Calculated properties

* bare α-Al2O3(0001), surface Al atom (bonded to 3 O, and to F of the adsorbate; 0.3 Å above the adsorbate-free surface's top heavy atom) beside intact adsorbed MoF6, coverage 0.73 per nm²: r2SCAN+rVV10 (remark: partly dissociated, with a bond stretched by over 18%; at best metastable, as a reacted form is lower; a bond of the surface opens) internuclear distance of the aluminum-oxygen bond 1.73 Å, bond length between surface Al and adsorbate F 1.77 Å
* clean RuAl(110), Al atom (bonded to O and 2 C, and to 2 Ru of the surface) of intact adsorbed AlMe2(OiPr), adsorbate coverage of 1.00 per nm²: r2SCAN+rVV10 (remark: at best metastable, as a reacted form is lower) internuclear distance of the aluminum-oxygen bond 1.84 Å, shortest Al–C bond length 1.96 Å, largest bond length d(Al–C) 2.20 Å, shortest Al–Ru bond length to the surface 2.49 Å, longest Al–Ru(surf) bond length 2.61 Å, height above the topmost non-hydrogen atom of the adsorbate-free surface 2.1 Å
* α-cristobalite SiO2(101) with 4.9 Q³ silanols/nm², Al atom (in C3H7AlO; bonded to O, and to 2 O of the surface) of the adsorbed product of the step O-AlMe(OiPr)* + H → O-Al(OiPr)* + CH4 (earlier: AlMe2(OiPr) monomer binds at O-H and loses Me as CH4), adsorbate coverage of 0.61 per nm²: r2SCAN+rVV10 (remark: the product may have lower forms) internuclear distance of the aluminum-oxygen bond 1.74 Å, shortest Al–O bond length to the surface 1.73 Å, longest Al–O(surf) bond length 2.00 Å, height above the topmost non-hydrogen atom of the adsorbate-free surface 0.9 Å
* Si(100)-(2×1):H with H–Si–Si–H dimers, Al atom (in C5H13AlO; bonded to O and 2 C, and to Si of the surface) of reacted AlMe2(OiPr) (inserted into a surface Si-Si bond), adsorbate coverage of 0.85 per nm²: r2SCAN+rVV10 (remark: other products may be lower) internuclear distance of the aluminum-oxygen bond 1.92 Å, internuclear distance of the aluminum-carbon bond 1.97 Å, d(Al–Si_surf) 2.50 Å, height above the topmost non-hydrogen atom of the adsorbate-free surface 2.2 Å